MnPd₆In (P4/mmm, No. 123), neutral Mn vacancy defect, 32-atom supercell
functional: DFT (r2SCAN)
N(E) within ~0.4 eV of EF: 0.803 states/eV per atom
spin polarization near EF: -10.01 %
M_tot per cell: 15.63 Bohr magnetons
maximum atom-resolved spin moment: 4.242 Bohr magnetons

YCu₄Ga₆ (P6̄m2, No. 187)
functional: hybrid DFT (HSE06)
N(E) within ~0.4 eV of EF: 0.267 states/eV per atom

Pd₄NiAlP (P4/mmm, No. 123), neutral Ni vacancy defect, 28-atom supercell
functional: DFT (r2SCAN)
N(E) within ~0.4 eV of EF: 0.267 states/eV per atom

Ge₉S₉AsSe₈, freestanding sheet, mid pair
functional: hybrid DFT (HSE06)
N(E) within ~0.4 eV of EF: 0.086 states/eV per atom

InCoTiS3 (P21/m), neutral S interstitial, 36-atom cell
functional: hybrid DFT (HSE06)
remark: doubtful: the average over energy may be far from the value at the Fermi level itself, and can even change the other way
N(E) within ~0.4 eV of EF: 0.064 states/eV per atom
spin polarization near EF: -52.48 %

V₇Rh (I4/mmm, No. 139), Zr on the vanadium site (next to 1 Rh and 13 V), on 1 of 28 sublattice sites
functional: MS1
N(E) within ~0.4 eV of EF: 1.036 states/eV per atom

WMo2Cr (P4mm), Re substituting for W, 1 in 8
functional: hybrid DFT (HSE06)
N(E) within ~0.4 eV of EF: 0.405 states/eV per atom

Ti₅GeSi₂ (Ama2, No. 40), neutral Ge vacancy defect, 32-atom supercell
functional: DFT (r2SCAN)
N(E) within ~0.4 eV of EF: 0.757 states/eV per atom

Hf₂Ta₂WC₅ (R3̄m, No. 166), Mo on the W site, on 1 of 4 sublattice sites
functional: DFT-PBEsol
N(E) within ~0.4 eV of EF: 0.286 states/eV per atom

TaNb₂Ge₂ (P4/mbm, No. 127)
functional: vdW-DF3-opt2
N(E) within ~0.4 eV of EF: 0.559 states/eV per atom

TaNb2CN2 (P3m1), B substituting for C (site 1 of 2), 1 in 8
functional: DFT-PBEsol
N(E) within ~0.4 eV of EF: 0.328 states/eV per atom

MgSc₂Sn (P4/mmm, No. 123), Al on the Sn site, on 1 of 8 sublattice sites
functional: GAM
N(E) within ~0.4 eV of EF: 0.964 states/eV per atom

W3Mo5N4 (Pmm2), neutral W vacancy (site 1 of 3), 24-atom cell
functional: DFT (r2SCAN)
N(E) within ~0.4 eV of EF: 0.526 states/eV per atom

Fe₄Rh₄Ni₅ (P1̄, No. 2)
functional: MS-PBEl
N(E) within ~0.4 eV of EF: 0.814 states/eV per atom
spin polarization near EF: -19.60 %
maximum atom-resolved spin moment: 3.043 Bohr magnetons

Hf₅Co₂Au (I4/mcm, No. 140)
functional: DFT-PBEsol
N(E) within ~0.4 eV of EF: 1.010 states/eV per atom

In₆Al₇ (R3̄m, No. 166), Hg on the In site (16-fold site), on 1 of 24 sublattice sites
functional: SG4
remark: doubtful
N(E) within ~0.4 eV of EF: 0.410 states/eV per atom